Simulation summary

* bare C54-TiSi2(001), surface Ti atom (bonded to 8 Si, and to Cl of the adsorbate; level with the adsorbate-free surface's top heavy atom) beside intact adsorbed HCl, coverage 0.64 per nm²: PBEsol ΔSCF on r²SCAN+rVV10 geometries (remark: its lab check passed, but had no case like this; the thin slab distorts; the surface is metastable, as it has a lower form; its calibration, in a metal, may not carry over; at best metastable, as a reacted form is lower) core-level Ti 2p3/2 binding energy (from the Fermi level, calibrated to one measured line) 453.85 eV
* clean (100) surface of TiN, surface Ti atom (bonded to 5 N, and to C of the adsorbate; 0.1 Å below the adsorbate-free surface's top heavy atom; one of 2 alike) beside intact adsorbed benzaldehyde, adsorbed at an areal density of 0.86/nm²: r²SCAN ΔSCF on r²SCAN+rVV10 geometries (remark: its lab check passed, but had no case like this; its calibration, in a metal, may not carry over) core-level Ti 2p3/2 binding energy (from the Fermi level, calibrated to one measured line) 454.89 eV